Computed values

1. Nb₅Ga₄ (space group P6₃/mcm): DFT-r2SCAN Nb 4d orbital occupancy per atom 4.3, normalized first moment of the occupied Nb 4d projected density of states about EF -2.10 eV, Ga 4s orbital occupancy per atom 1.0, normalized first moment of the occupied Ga 4s projected density of states about EF -6.90 eV, Ga 4p orbital occupancy per atom 2.2, normalized first moment of the occupied Ga 4p projected density of states about EF -2.78 eV
2. TlPdBr₃ (space group C2/c): r²SCAN+rVV10 E_f -0.60 eV/atom
3. Ba₆Bi₂SbP (space group P2₁/c): r²SCAN+rVV10 shear modulus of elasticity 10.1 GPa, Young's modulus 26.8 GPa, lateral contraction ratio ν 0.33, mass per unit volume 5.05 g/cm3, B 24.9 GPa, elastic anisotropy (universal index) 0.55
4. SrCr(PO₄)₂ (space group C2/m): r²SCAN+U stiffness coefficient c44 56.1 GPa, stiffness coefficient c55 50.6 GPa, stiffness coefficient c66 53.7 GPa, stiffness coefficient c15 -21.2 GPa, stiffness coefficient c25 -21.1 GPa, stiffness coefficient c35 -13.3 GPa
5. CaNb₂O₆ (calcium metaniobate) (space group C2/m): DFT-HSE06 calculated band gap Eg 5.27 eV
6. Ba2Rh5Sb4 (space group Fmmm): DFT-r2SCAN interband ε2 at 3 eV 8.6, interband ε2 at 5 eV 6.9
7. Ca6Br5Cl7 (space group Amm2): r²SCAN+rVV10 shifted to the HSE06 gap optical absorption edge at 1 μm⁻¹ (direct transitions only) 6.62 eV, calculated onset–gap separation (E_onset − E_gap) 0.38 eV, optical absorption edge at 10 μm⁻¹ (direct transitions only) 6.95 eV, absorption coefficient at 589 nm from direct transitions 0.00 per μm, ideal solar cell efficiency for a 0.5 μm thick absorber with direct absorption only 0.0 %
8. ZnGaCrO₄ (space group Imma): r²SCAN+U avg. Bader charge (Zn) 1.34 e, avg. Bader charge (Ga) 1.99 e, avg. Bader charge (Cr) 1.86 e, avg. Bader charge (O) -1.30 e